Simulation summary

Within r2SCAN, LiCaGdS3 (space group C2/m) is found to have an electron mass parallel to the b-axis of 0.30 mₑ, an effective electron mass in the c direction of 0.40 mₑ and an electron effective mass m* parallel to the reciprocal axis a* of 1.2 mₑ.

RbKLiAlF6 (space group R-3m) was studied in r²SCAN shifted to the HSE06 gap, where its direct absorption edge (α = 1 μm⁻¹) equals 10.25 eV, its computed absorption threshold measured from the band-gap energy equals 0.40 eV, its direct absorption edge (α = 10 μm⁻¹) equals 10.77 eV, its direct optical absorption coefficient α at λ = 589 nm equals 0.00 per μm and its maximum theoretical PV efficiency for a 0.5-micrometer-thick absorber (direct absorption only) equals 0.0 %.

Within r²SCAN+rVV10, K$_{3}$GdCl$_{6}$ (space group R$\bar{3}$) is found to have a ΔH$_{f}$ of -2.46 eV per atom.

Y$_{12}$Ni$_{6}$Te (space group Im$\bar{3}$) was studied in r2SCAN, where its partial DOS of Y 4d states at E$_{F}$ per eV and Y atom equals 0.93, its partial DOS of Ni 3d states at E$_{F}$ per eV and Ni atom equals 0.43, its partial DOS of Te 5s states at E$_{F}$ per eV and Te atom equals 0.071 and its partial DOS of Te 5p states at E$_{F}$ per eV and Te atom equals 0.12.

Within r2SCAN, Pd$_{5}$In$_{3}$ (space group Pbam) is found to have a first-neighbor distance r(Pd–In) of 2.69 angstrom.

AlTe (space group P6$_{3}$/mmc) was studied in r²SCAN+rVV10, where its hole effective mass m$_{h}$* in the (001) plane equals 1.5 mₑ and its hole eff. mass (c direction) equals 0.17 mₑ.

Within r2SCAN, Mg$_{2}$PtAg (space group Pmmm) is found to have a number of electrons in occupied 5d states per Pt atom of 9.4, a DOS-weighted average of E − E$_{F}$ over occupied Pt 5d states of -3.41 eV, a number of electrons in occupied 4d states per Ag atom of 9.9 and a DOS-weighted average of E − E$_{F}$ over occupied Ag 4d states of -5.35 eV.

Within r²SCAN+U, BaCu$_{4}$TiO(PO$_{4}$)$_{4}$ (space group P4/nmm) is found to have an average QTAIM charge of Ba of 1.75 e, an average QTAIM charge of Cu of 1.30 e, an average QTAIM charge of Ti of 2.37 e, an average QTAIM charge of P of 3.88 e and an average QTAIM charge of O of -1.46 e.

Tl$_{5}$NpS$_{5}$ (space group P$\bar{1}$) was studied in r²SCAN+rVV10, where its computed direct band gap equals 0.77 eV and its computed energy gap including spin-orbit interaction equals 0.77 eV.

C$_{24}$H$_{40}$N$_{2}$O$_{4}$ (space group P$\bar{1}$) was studied in r²SCAN+rVV10, where its C$_{24}$ equals 1.1 GPa, its C$_{25}$ equals 0.9 GPa, its C$_{26}$ equals 2.5 GPa, its C$_{34}$ equals 5.8 GPa, its C$_{35}$ equals -1.8 GPa and its C$_{36}$ equals 2.2 GPa.

K3Fe(SO4)3 (space group R-3) was studied in r²SCAN+U, where its first-neighbor distance r(S–O) equals 1.45 angstrom, its first-neighbor distance r(Fe–O) equals 2.01 angstrom and its first-neighbor distance r(K–O) equals 2.67 angstrom.

Ba4Zr3TiO12 (space group P4/mmm) was studied in r2SCAN, where its ΔE(VB1–VB2) equals 0.00 eV.

hexagonal DyCo4B (space group P6/mmm, no. 191) was studied in r2SCAN, where its first-neighbor distance r(Co–B) equals 2.04 angstrom, its distance between nearest cobalt atoms equals 2.41 angstrom, its first-neighbor distance r(Dy–B) equals 2.89 angstrom and its first-neighbor distance r(Dy–Co) equals 2.89 angstrom.

Cu$_{2}$NiSnO$_{4}$ (space group P2/m) was studied in r²SCAN+U, where its electron m* at 11° relative to the c axis equals 0.57 mₑ, its electron mass parallel to the b-axis equals 0.58 mₑ and its m$_{n}$* at 11° to the bc-plane normal equals 0.62 mₑ.

Rb$_{6}$SeI$_{2}$Br$_{2}$ (space group C2/m) was studied in r²SCAN+rVV10, where its zz component of the Br electric-field-gradient tensor in its principal axis system equals 1.05 ×10²¹ V/m², its EFG asymmetry (Br) equals 0.05, its abs(C$_{Q}$) for Br equals 7.87 MHz and its maximum bromine nuclear quadrupole resonance (NQR) frequency equals 3.94 MHz.

Within r2SCAN, Na$_{2}$PaIrO$_{6}$ (space group C2/m) is found to have a zz component of the Na electric-field-gradient tensor in its principal axis system of -0.55 ×10²¹ V/m², an EFG asymmetry (Na) of 0.12, an abs(C$_{Q}$) for Na of 1.40 MHz and a maximum sodium nuclear quadrupole resonance (NQR) frequency of 0.699 MHz.

Within r²SCAN+U, FeGeF$_{4}$ (space group Pmn2$_{1}$) is found to have an energy above the hull (EAH) of 142 meV/atom and a ρ of 3.92 g/cm^3.

RbTlCdSe2 (space group C2/m) was studied in r²SCAN+rVV10, where its ΔH$_{f}$ equals -0.85 eV per atom.

Within r2SCAN, PbBiO$_{2}$I (space group Cmcm) is found to have an average Bader volume per Pb atom of 22.9 Å^3, an average Bader volume per Bi atom of 21.3 Å^3, an average Bader volume per O atom of 14.0 Å^3 and an average Bader volume per I atom of 42.1 Å^3.

Within r²SCAN shifted to the HSE06 gap, 3R-CuInO$_{2}$ is found to have a computed absorption threshold measured from the band-gap energy of 1.40 eV, a direct absorption edge (α = 10 μm⁻¹) of 4.79 eV, a direct optical absorption coefficient α at λ = 589 nm of 0.00 per μm and a maximum theoretical PV efficiency for a 0.5-micrometer-thick absorber (direct absorption only) of 2.6 %.

Ta$_{2}$Nb$_{2}$Mn (space group I4/mmm) was studied in r2SCAN, where its B$_{0}$ equals 203 GPa.

Within r2SCAN, NbCuGa (space group I4/mmm) is found to have a ρλ product along the least favorable axis of 16.2 ×10⁻¹⁶ Ω m².

Within r2SCAN, tetragonal manganese(II) dicyanamide (space group P42/mnm, no. 136) is found to have a hole eff. mass (c direction) of 2.8 mₑ.

Within r²SCAN+rVV10, TeSeF (space group P$\bar{1}$) is found to have a C$_{11}$ of 84.0 GPa, a C$_{12}$ of 21.9 GPa, a C$_{13}$ of 11.3 GPa, a C$_{22}$ of 39.0 GPa, a C$_{23}$ of 11.5 GPa and a C$_{33}$ of 58.7 GPa.